Calculated properties

crystal & theory & remark & result \\
\hline
F-43m GaP(110) on Fd-3m La2Hf2O7(110) & r2SCAN+rVV10 & - & work of separation 0.90 J/m²; shortest distance across 1.91 Å; interface dipole 1.67 eV \\
Pnma Ir3Si4(100) on P4/nmm LaOF(001) & r2SCAN+rVV10 & this method failed a lab check: work of separation & work of separation 1.24 J/m² \\
hexagonal MoS₂(0001) on top of rhombohedral NaScO₂(0001) & r2SCAN+rVV10 & - & work of separation 0.41 J/m²; shortest distance across 3.03 Å; interface dipole 2.43 eV \\
AlGaN (Al content 87.5%)/AlGaN (Al content 68.75%) heterostructure on a (0001) AlN substrate & HSE06 + SOC & this method failed a lab check: barrier for holes & hole barrier from the first layer into the second -0.217 eV \\
KTaO₃/SrHf₀.₂₅Ti₀.₇₅O₃ heterostructure on a (001) KTaO₃ substrate & a dielectric-dependent hybrid + SOC & this method failed a lab check: barrier for electrons & electron barrier from the first layer into the second 0.042 eV \\
Ag(111)/polar orthorhombic hafnia-structured HfO₂(210) stack & r2SCAN+rVV10 & - & spacing 2.07 Å \\
Co(0001)/CaMoO₄(112) stack & r2SCAN+rVV10 & the interface didn't stay intact & spacing 1.31 Å \\
palmierite-type Ba₃V₂O₈(011̄2) on top of cubic La₂O₃(110) & r2SCAN+rVV10 & - & work of separation 1.01 J/m²; shortest distance across 2.34 Å; interface dipole 0.65 eV \\
cubic TaN(100) on top of tetragonal BiOI(001) & r2SCAN+rVV10 & this method failed a lab check: work of separation & work of separation 0.69 J/m² \\
interface between VNi₃ and Ge(100) & r2SCAN with HSE06 band edges & this method failed its lab check & electron barrier 0.56 eV; hole barrier 0.09 eV \\
TaB2 on 6H-SiC(000-1) & r2SCAN with HSE06 band edges & this method failed its lab check & electron barrier 0.25 eV; hole barrier 2.66 eV \\
LaScO₃/Sr₀.₅Pb₀.₅ZrO₃ heterostructure on a (001) LaScO₃ substrate & a dielectric-dependent hybrid + SOC & - & hole barrier from the first layer into the second -0.851 eV; theoretical first layer's gap 6.168 eV; theoretical second layer's gap 4.166 eV \\